We ran r2SCAN+U on ErY16Ni15O55F (space group R3m) (remark: 4f moments left out) and found that its net moment is 0.00 μB per atom.

When C2AS (space group Cc) is calculated with r²SCAN, the net moment is 0.00 μB per atom.